Simulation summary

r2SCAN+rVV10 predicts that the reaction N-H* + Hf(NMe2)4 → N-Hf(NMe2)3* + HNMe2 (Hf(NMe2)4 = tetrakis(dimethylamido)hafnium) at a full inhibitor layer of (dimethylamino)trimethylsilane (bound by SiMe3(NMe2) + H* → SiC3H9* + C2H7N; 2.5 per nm²), less one molecule per cell, on amorphous Si2N2O surface terminated with 1.7 NH2, 3.4 OH and 3.4 NH groups per nm² (1.18 nm² periodic slab model) (remark: not checked against measurements; its edge-sharing tetrahedra may be unusually reactive; one patch of a glass that a learned potential made; the slab has a lower form) has a transition-state energy (relative to the separated reactants) of 0.39 eV, an activation barrier (from the adsorbed state) of 1.23 eV, a shift of the transition-state energy by the inhibitor (inhibited less uninhibited surface, each at its best site) of 1.53 eV, a reaction energy (from the separated reactants to the adsorbed products) of -0.27 eV and a reaction energy (from the separated reactants to the separated products) of -0.47 eV.
transition-state theory on HSE06-D3(BJ)//r2SCAN+rVV10 gives the reaction Si-H* + MoF6 → Si-F* + MoHF5 on Si0.5Ge0.5(100)-(2×1), with one H on each dimer atom (1.22 nm² cell, gas at 10 Pa) (remark: r2SCAN+rVV10 missed its lab check on sticking probabilities; an electron probably moves on adsorption; its electronic state is in doubt; one random arrangement of the alloy; the path was followed in a higher electronic state) a log10 of the net rate per site in s⁻¹, ignoring competing reactions (150 °C) of -4.6, a log10 of the net rate per site in s⁻¹, ignoring competing reactions (250 °C) of -3.7, a log10 of the net rate per site in s⁻¹, ignoring competing reactions (350 °C) of -3.0 and a log10 of the net rate per site in s⁻¹, ignoring competing reactions (450 °C) of -2.6.
transition-state theory on r2SCAN+rVV10 gives the reaction Ru(PhEt)(Et-chd·H)* + H2 → RuH(PhEt)* + Et-chd·H2 on a-HfO2 (OH coverage 6.7 nm⁻²) after O-H(surf) + Ru(PhEt)(Et-chd)(g) → O-Ru(PhEt)(Et-chd·H)(surf) (1.19 nm² supercell, gas pressure 10 Pa) (remark: not checked against measurements; a lower path may exist; one patch of a glass that a learned potential made; the precursor's own reaction is doubtful; the saddle may be that of another motion) a log10 of the net rate per site in s⁻¹, ignoring competing reactions (150 °C) of -8.4, a log10 of the net rate per site in s⁻¹, ignoring competing reactions (250 °C) of -6.1, a log10 of the net rate per site in s⁻¹, ignoring competing reactions (350 °C) of -4.5 and a log10 of the net rate per site in s⁻¹, ignoring competing reactions (450 °C) of -3.4.
transition-state theory on r2SCAN+rVV10 gives the reaction Ge-H* + AsH3 → Ge-AsH2* + H2 on germanium (100) surface, 2×1 dimer reconstruction, with one hydrogen atom on each dimer atom (1.28 nm² supercell, gas pressure 10 Pa) (remark: this method missed its lab check on sticking probabilities; a lower path may exist) a log10 of the net rate per site in s⁻¹, ignoring competing reactions (150 °C) of -17.8, a log10 of the net rate per site in s⁻¹, ignoring competing reactions (250 °C) of -14.0, a log10 of the net rate per site in s⁻¹, ignoring competing reactions (350 °C) of -11.4 and a log10 of the net rate per site in s⁻¹, ignoring competing reactions (450 °C) of -9.5.
transition-state theory on r2SCAN+rVV10 gives the reaction [C4H9S]* + HfCl4 → Cl* + [C4H9S]HfCl3 at a full inhibitor layer of butanethiol (bound by BuSH → C4H9S* + ½ H2; 6.5 per nm²) on bare NiAl(110) (0.92 nm² cell, gas at 10 Pa) (remark: not checked against measurements; a higher saddle may lie on the way; an inhibitor lifts off the surface, over an unknown barrier; an unconfirmed saddle; the separated products may be too high; with estimated vibrations) a log10 of the net rate per site in s⁻¹, ignoring competing reactions (150 °C) of -15.2, a log10 of the net rate per site in s⁻¹, ignoring competing reactions (250 °C) of -12.4 and a log10 of the net rate per site in s⁻¹, ignoring competing reactions (350 °C) of -10.4.
rev-vdW-DF2//r2SCAN+rVV10 gives the reaction [C6H6N]* + Ru(tmm)(CO)3 → [C6H6N]Ru(tmm)(CO)2* + CO (Ru(tmm)(CO)3 = tricarbonyl(trimethylenemethane)ruthenium) at a full inhibitor layer of aniline (bound by aniline → C6H6N* + ½ H2; 3.0 per nm²), less one molecule per cell, on bare Rh(111) surface (0.99 nm² periodic slab model) (remark: not checked against measurements; its electronic state is in doubt; r2SCAN+rVV10's magnetism here may be an artefact) a reaction energy (from the separated reactants to the adsorbed products) of -1.38 eV and a reaction energy (from the separated reactants to the separated products) of 0.34 eV.
transition-state theory on r2SCAN+rVV10 predicts that the reaction O-H* + Ru(tmm)(CO)3 → O-Ru(CO)3(tmm·H)* (Ru(tmm)(CO)3 = tricarbonyl(trimethylenemethane)ruthenium) at a full inhibitor layer of octylphosphonic acid (bound by OctPO3H2 + OH* → PC8H18O3* + H2O; 4.1 per nm²), less one molecule per cell, on amorphous SiO2 surface bearing 4.1 OH groups per nm² (1.45 nm² supercell, gas pressure 10 Pa) (remark: not checked against measurements; an unconfirmed saddle; one patch of a glass that a learned potential made; the reference layer relaxed to a lower form; the slab has a lower form; with estimated vibrations) has a log10 of the prefactor of the reaction from the adsorbed state in s⁻¹ (250 °C) of 11.9 and a log10 of the rate constant of the reaction from the adsorbed state in s⁻¹ (250 °C) of -6.1.
r2SCAN+rVV10 gives MoCl5 adsorbed on a full inhibitor layer of (dimethylamino)trimethylsilane (bound by SiMe3(NMe2) → SiC3H9* + C2H6N*; 1.1 per nm²) on Ru(0001)-(2×2)-O (0.25 ML, hcp sites) (1.76 nm² periodic slab model) (remark: not checked against measurements; the inhibitors move aside, over an unknown barrier) a molecular adsorption energy (negative if bound) of -4.31 eV.
transition-state theory on optB88-vdW//r2SCAN+rVV10 gives the reaction Hf(NMe2)4 → C8H23HfN4* + H* (by C-H scission; Hf(NMe2)4 = tetrakis(dimethylamido)hafnium) at a full inhibitor layer of acetone (bound by acetone → C3H5O* + ½ H2; 4.7 per nm²), less one molecule per cell, on bare W(110) surface (1.48 nm² supercell, gas pressure 10 Pa) (remark: not checked against measurements; with estimated vibrations) a Arrhenius activation energy of the reaction from the adsorbed state (250 °C) of 0.67 eV, a log10 of the rate constant of the reaction from the adsorbed state in s⁻¹ (250 °C) of 2.1, a log10 of the reverse rate constant in s⁻¹ (250 °C) of 7.3 and a log10 of the reaction probability per collision (250 °C) of -7.5.
rev-vdW-DF2//r2SCAN+rVV10 predicts that the reaction Si-H* + HfCl4 → Si-HfCl3* + HCl on (2×1)-reconstructed Si(100) with each dimer capped by one NH2 and one H (NH2 groups all on the same side of the row) (1.18 nm² periodic slab model) (remark: r2SCAN+rVV10 missed its lab check on barriers) has an activation barrier (from the adsorbed state) of 2.10 eV and a transition-state energy (relative to the separated reactants) of 0.50 eV.
optB88-vdW//r2SCAN+rVV10 gives the reaction Hf(MeCp)2Me(OMe) → Hf(MeCp)2(OMe)* + Me* (with one of the surface's OH pulled off it and onto the Hf in the product's settled form, so that the unit has no bond to the surface; Hf(MeCp)2Me(OMe) = methoxo(methyl)bis(methylcyclopentadienyl)hafnium) on amorphous InGaZnO4 surface bearing 6.9 OH groups per nm² (1.16 nm² periodic slab model) (remark: r2SCAN+rVV10 missed its lab check on barriers; one patch of a glass that a learned potential made; the slab has a lower form) an activation barrier (from the adsorbed state) of 0.63 eV and a transition-state energy (relative to the separated reactants) of -1.11 eV.
r2SCAN+rVV10 gives the reaction MoCl5 → MoCl4* + Cl* at a full inhibitor layer of bis(dimethylamino)dimethylsilane (bound by SiMe2(NMe2)2 → SiC4H12N* + C2H6N*; 1.3 per nm²) on clean c-TaN(100), distorted (1.54 nm² periodic slab model) (remark: not checked against measurements; its electronic state is in doubt; the ideal slab's distortion is peculiar to this cell) a transition-state energy (relative to the separated reactants) of -4.85 eV, an activation barrier (from the adsorbed state) of 1.29 eV, a shift of the transition-state energy by the inhibitor (inhibited less uninhibited surface, each at its best site) of 2.54 eV and a reaction energy (from the separated reactants to the adsorbed products) of -5.63 eV.